[MS-B86bl] AlB2-type B₂Ti, Se_B, substituted fraction x = 1/16: substitution energy E_sub = 6.62 eV
[r2SCAN] hexagonal CTiZr₂ in P-6m2, P_C, substituted fraction x = 1/8 (remark: doubtful: the average over energy may be far from the value at the Fermi level itself, and can even change the other way): mean density of states in a window of roughly ±0.4 eV centred on EF = 0.793 states/eV per atom
[PBEsol] orthorhombic AsCu₃S₄ in Pmn2₁, Ti_As, substituted fraction x = 1/4: mean density of states in a window of roughly ±0.4 eV centred on EF = 0.352 states/eV per atom
[optPBE-vdW] tetragonal LiNi₂Zr₂ in P4/mbm: ΔHf = -0.30 eV atom⁻¹
[r2SCAN+D3(BJ)] LiMgCl2Br in P21/m: calculated min. direct gap = 5.892 eV
[HSE06] orthorhombic Ga₄S₄SeTe in Imm2: calculated energy band gap = 3.08 eV
[SevenNet-l3i5 (machine-learned potential)] monoclinic Mo₃Se₆Te₂W in Cm, P_Se (site 1 of 3), substituted fraction x = 1/12 (remark: doubtful: it includes the strain energy of another functional's geometry): substitution energy E_sub = 0.50 eV
[r2SCAN+D3(BJ)-ATM] monoclinic In₃Pd₂Sr₂ in C2/m: ΔHf = -0.68 eV atom⁻¹
[r2SCAN-L] cubic Nb₃Ni in Pm-3n: mean density of states in a window of roughly ±0.4 eV centred on EF = 1.151 states/eV per atom
[rVV10] orthorhombic BrI₂La in Cmcm (remark: without LO-TO splitting): highest phonon wavenumber at q = 0 (without LO–TO splitting) = 156 cm^-1
[r2SCAN] orthorhombic Co₇Rh₃ in Amm2: mean density of states in a window of roughly ±0.2 eV centred on EF = 0.774 states/eV per atom, degree of spin polarisation around EF = -60.27 %, maximum site-projected spin moment = 2.049 μ_B
[HSE06] Y2RuAgC in P4/mmm, Zr substituting for Y, 1 in 12: mean density of states in a window of roughly ±0.4 eV centred on EF = 0.358 states/eV per atom
[r2SCAN] orthorhombic B₆Fe₅Ni in Amm2, neutral V_Fe (site 1 of 3), 36-atom cell, chemical potentials of the pure elements (remark: doubtful: it includes the strain energy of another functional's geometry): E_f = 1.35 eV
[r2SCAN] hexagonal Al₃Cu₃Ni₂ in P-62m, Zn_Al, substituted fraction x = 1/9: lattice constant a = 6.508 angstrom, cell length c = 2.680 angstrom, average of the 12 shortest interatomic distances from the doping site = 2.586 angstrom, change in average atomic volume = -0.202 %
[r2SCAN] In2Al2GaAs4Sb in Imm2: directionally averaged hole effective mass (harmonic mean) = 0.151 m₀, energy relative to the composition-weighted average of In₂Ga₃As₄Sb and In₂Al₃As₄Sb in their Imm2 forms = -5.051 meV atom⁻¹
[r2SCAN] tetragonal ordered BaIn₀.₅Ga₃.₅ in P-4m2, neutral V_Ba, 30 atoms/cell: mean density of states in a window of roughly ±0.4 eV centred on EF = 0.292 states/eV per atom
[MACE-MPA-0 (machine-learned potential)] tetragonal Pd₃RuSc₄ in P4/mmm, Ir_Ru, substituted fraction x = 1/4: substitution energy E_sub = -0.79 eV
[HSE06] hexagonal Cu₃La₂Si in P6₃/mmc: mean density of states in a window of roughly ±0.4 eV centred on EF = 0.338 states/eV per atom
[r2SCAN] orthorhombic Al₅Ru₆W(010) surface in Cmmm, thickness t = 12.7 Å: mean density of states in a window of roughly ±0.2 eV centred on EF = 0.573 states/eV per atom
[PBEsol] tetragonal MoTa₄V in P4/mmm: ΔHf = -0.06 eV atom⁻¹
[SevenNet-0+D3(BJ) (machine-learned potential)] K2Cd2F2Br3Cl in Pm: Hill-averaged shear modulus GH = 4.19 GPa, Hill Young's modulus EH = 11.62 GPa, maximum zone-centre vibrational frequency of the computational cell = 347.1 cm^-1, νH = 0.386, longitudinal sound velocity vl (polycrystalline) = 2.480 km/s, transverse sound velocity vt of the polycrystalline aggregate = 1.070 km/s
[r2SCAN] orthorhombic Ge₄NiRu₃Sr₂ in C222: atomic volume = 18.9 Å3/atom
[LAK] monoclinic AlGaSSe₂ in Cc: energy relative to the composition-weighted average of Ga₂SSe₂ and Al₂SSe₂ in their Imm2 forms = 1.868 meV atom⁻¹
[LDA] Y2GaSi2 in P4/mbm, neutral Y vacancy, 30-atom cell, from the pure elements (remark: doubtful: it includes the strain energy of another functional's geometry): E_f = 3.92 eV